Within r2SCAN+rVV10, one Mg atom on free-standing monolayer 1H-MoTe2 with one Mo vacancy (where it lands) is found to have a Bader charge of Mg of 1.63 e and a shortest Mg-Te distance of 2.79 Å.
Mg migration by the vacancy mechanism in RuTi [Pm-3m] (on Ti's site, paired with a vacancy of Ti) was studied in r2SCAN, where its Bader charge of Mg (in the lowest state) equals 1.58 e, its magnetic moment of Mg (in the lowest state) equals 0 μB, its relaxation volume (in the lowest state) equals -5.9 Å³, its shortest Mg-Ru distance (in the lowest state) equals 2.70 Å and its shortest Mg-Ti distance (in the lowest state) equals 3.01 Å.
Within r2SCAN, vacancy-mediated Mg diffusion in IrAl [Pm-3m, No. 221] (on Al's site, paired with a vacancy of Al) is found to have a Bader charge of Mg (in the lowest state) of 1.64 e, a magnetic moment of Mg (in the lowest state) of 0 μB, a relaxation volume (in the lowest state) of -6.0 Å³, a shortest Mg-Ir distance (in the lowest state) of 2.62 Å and a shortest Mg-Al distance (in the lowest state) of 2.96 Å.
Within r2SCAN, vacancy-mediated Mg diffusion in MoSi2 (molybdenum disilicide) [I4/mmm, No. 139] (on Si's site, paired with a vacancy of Si) is found to have a Bader charge of Mg (in the lowest state) of 1.58 e, a magnetic moment of Mg (in the lowest state) of 0 μB, a relaxation volume (in the lowest state) of 3.1 Å³, a shortest Mg-Si distance (in the lowest state) of 2.57 Å and a shortest Mg-Mo distance (in the lowest state) of 2.62 Å.
Within r2SCAN, Ga on As's site next to Mg on Ga's site in zinc-blende GaAs [F-43m] (charge +3, atom: Mg with 3 As at 2.74 Å and 6 Ga at 2.77 to 3.26 Å, part of the defect) is found to have a Bader charge of Mg (ground state) of 1.34 e.
Within r2SCAN, vacancy-mediated Mg diffusion in MoP (molybdenum phosphide) [P-6m2, No. 187] (on Mo's site, paired with a vacancy of Mo) (remark: a structure wasn't relaxed in its final electronic state) is found to have a Bader charge of Mg (in the lowest state) of 1.66 e, a magnetic moment of Mg (in the lowest state) of 0 μB, a relaxation volume (in the lowest state) of 3.2 Å³, a shortest Mg-P distance (in the lowest state) of 2.54 Å and a shortest Mg-Mo distance (in the lowest state) of 3.16 Å.
Within r2SCAN, Mg on Ga's site next to S on N's site in wurtzite GaN [P63mc] (charge 0, atom: Mg with 3 N at 1.99 Å and 1 S at 2.36 Å, part of the defect) is found to have a Bader charge of Mg (ground state) of 1.61 e.
Within r2SCAN, the Mg_Ir defect in IrSi (iridium monosilicide) [Pnma, No. 62] is found to have a Bader charge of Mg of 1.63 e, a magnetic moment of Mg of 0 μB, a relaxation volume of 5.5 Å³, a shortest Mg-Si distance of 2.55 Å and a shortest Mg-Ir distance of 2.71 Å.
Within r2SCAN, the H_i-Mg_Al complex in rhombohedral perovskite LAO (charge -2, atom: Mg with 6 O at 1.99 to 2.06 Å and 1 H at 2.09 Å, part of the defect) is found to have a Bader charge of Mg (ground state) of 1.67 e.
Within r2SCAN, Mg on W's site in amorphous Ta40W35Si25 (mean over sites) (remark: a learned potential made the glass) is found to have a Bader charge of Mg of 1.56 e, a Bader volume of Mg of 5.0 Å³, a magnetic moment of Mg of 0 μB and a distance from Mg to its nearest atom of 2.52 Å.
Within r2SCAN, Mg on Ta's site in TiTaN2 [I41/amd] (an ordered alloy) is found to have a Bader charge of Mg of 1.73 e, a magnetic moment of Mg of 0 μB, a relaxation volume of -1.6 Å³ and a shortest Mg-N distance of 2.12 Å.